Formula  Case  Theory  Remark  Minimum log10 ratio of the uptake rate on Ru(0001) to that on HfO2 at 150 °C  log10(uptake rate on Ru(0001) / uptake rate on HfO2) at 150 °C, upper limit
bare Ru(0001) versus amorphous HfO2 with 6.7 OH per nm²  initial uptake of tetrakis(dimethylamido)hafnium after the inhibitor trimethoxy(propyl)silane (100 Pa; a layer with a one-molecule gap in each cell wherever it stays), precursor at 10 Pa  transition-state theory on optB88-vdW//r²SCAN+rVV10 (no better than guessing on published processes)  r2SCAN+rVV10 missed its lab check on sticking probabilities; first steps on ideal surfaces, not a film's selectivity; one patch of a glass that a learned potential made; the limits are for a further step that takes 1 s or no time; this approach missed its lab check on selectivity; uptake on Ru(0001) may be too high  2.5  7.7